| formula | space group | case | method | mean Si–Si distance (defect Si to 4 neighbours) [Å] | total spin moment m<sub>spin</sub> [Bohr magnetons] |
|---|---|---|---|---|---|
| 4H-carborundum | P6<sub>3</sub>mc | silicon–phosphorus defect pair (SiC–PC), 4H polytype, charge +1, Cs symmetry | r2SCAN | 2.144 | 0 |